First-principles data

Sc2Pd4Sn3 [P-3m1] was studied in r2SCAN, where its hyperbolic window width equals 0.00 eV and its ⟨ε2^inter⟩ (800–2500 nm) equals 45.
La6MgAg5 [Immm] was studied in r2SCAN, where its hyperbolic window width equals 0.00 eV and its ⟨ε2^inter⟩ (800–2500 nm) equals 29.
Within r2SCAN, orthorhombic CaNiGe2 [Cmcm] is found to have a hyperbolic window width of 0.00 eV and a ⟨ε2^inter⟩ (800–2500 nm) of 24.
Y3Ru2Rh [P4/mmm] was studied in r2SCAN, where its hyperbolic window width equals 0.00 eV and its ⟨ε2^inter⟩ (800–2500 nm) equals 18.
orthorhombic YRuZn [Pnma] was studied in r2SCAN, where its hyperbolic window width equals 0.00 eV and its ⟨ε2^inter⟩ (800–2500 nm) equals 47.
Mg3Ag2Al4 [C2/m] was studied in r2SCAN, where its hyperbolic window width equals 0.00 eV and its ⟨ε2^inter⟩ (800–2500 nm) equals 78.
rhombohedral CaAgAl2 [R-3m] was studied in r2SCAN, where its hyperbolic window width equals 0.00 eV and its ⟨ε2^inter⟩ (800–2500 nm) equals 40.
orthorhombic Sc6RhZn2 [Immm] was studied in r2SCAN, where its hyperbolic window width equals 0.00 eV and its ⟨ε2^inter⟩ (800–2500 nm) equals 36.
tetragonal La2Au4Ga3Si [P-4m2] was studied in r2SCAN, where its hyperbolic window width equals 0.00 eV and its ⟨ε2^inter⟩ (800–2500 nm) equals 31.
Within r2SCAN, tetragonal Y2MgZn4Al3 [P-4m2] is found to have a hyperbolic window width of 0.00 eV and a ⟨ε2^inter⟩ (800–2500 nm) of 24.
trigonal TiWP2 [P-3m1] was studied in r2SCAN, where its hyperbolic window width equals 0.00 eV and its ⟨ε2^inter⟩ (800–2500 nm) equals 35.
Within r2SCAN, rhombohedral CaCu4ZnGa2 [R-3m] is found to have a hyperbolic window width of 0.00 eV and a ⟨ε2^inter⟩ (800–2500 nm) of 31.
Within r2SCAN, tetragonal MgAl [I41/a] is found to have a hyperbolic window width of 0.00 eV and a ⟨ε2^inter⟩ (800–2500 nm) of 61.
Within r2SCAN, tetragonal ordered Sr0.25Ca0.75Zn [P4/mmm] is found to have a hyperbolic window width of 0.00 eV and a ⟨ε2^inter⟩ (800–2500 nm) of 17.
orthorhombic La2Au3Ga2 [Cmcm] was studied in r2SCAN, where its hyperbolic window width equals 0.00 eV and its ⟨ε2^inter⟩ (800–2500 nm) equals 40.
Within r2SCAN, Sc6Rh5Si [Cmmm] is found to have a hyperbolic window width of 0.00 eV and a ⟨ε2^inter⟩ (800–2500 nm) of 46.
hexagonal HoPt2In [P63/mmc] was studied in r2SCAN, where its hyperbolic window width equals 0.00 eV and its ⟨ε2^inter⟩ (800–2500 nm) equals 37.
tetragonal La2Au3ZnIn4 [P-4m2] was studied in r2SCAN, where its hyperbolic window width equals 0.00 eV and its ⟨ε2^inter⟩ (800–2500 nm) equals 25.
orthorhombic Pd2Pt2Zn [Immm] was studied in r2SCAN, where its hyperbolic window width equals 0.00 eV and its ⟨ε2^inter⟩ (800–2500 nm) equals 59.
monoclinic SrPt3Si [C2/m] was studied in r2SCAN, where its hyperbolic window width equals 0.00 eV and its ⟨ε2^inter⟩ (800–2500 nm) equals 36.
Within r2SCAN, monoclinic Zr2NiRh [P21/m] is found to have a hyperbolic window width of 0.00 eV and a ⟨ε2^inter⟩ (800–2500 nm) of 37.
rhombohedral Zr3TaSe8 [R-3m] was studied in r2SCAN+rVV10, where its hyperbolic window width equals 0.24 eV and its ⟨ε2^inter⟩ (800–2500 nm) equals 2.4.
Within r2SCAN+rVV10, Y6Ge2Te3Se [C2/m] is found to have a hyperbolic window width of 0.01 eV and a ⟨ε2^inter⟩ (800–2500 nm) of 4.1.
Within r2SCAN, Mg3Ti2TaN6 [C2/m] is found to have a hyperbolic window width of 0.10 eV and a ⟨ε2^inter⟩ (800–2500 nm) of 0.42.